Computed values

cubic NaO3Cl, (001) slab, 9.9 Å film
functional: r2SCAN
ionization energy: 6.98 eV

Ca2MnSnSe4 (space group P2/m)
functional: DD-RSH-CAM
calculated widest gap near the Fermi level: 1.975 eV
calculated gap between filled and empty levels: 1.975 eV
largest spin moment on one atom: 4.670 μB

Zr5Ga2Sb (space group Fmmm), Ga_i^{0} defect, 32-atom cell, from the pure elements
functional: r²SCAN-L
remark: doubtful: it includes the strain energy of another functional's geometry
defect formation energy: 1.32 eV

CoSi4 (space group I4/mmm), In_Si defect, 1 in 20
functional: r2SCAN
lattice constant a: 3.753 Å
lattice constant c: 10.18 Å
mean distance from the doped site to its 8 nearest neighbours: 2.679 Å
change in volume per atom: 2.913 %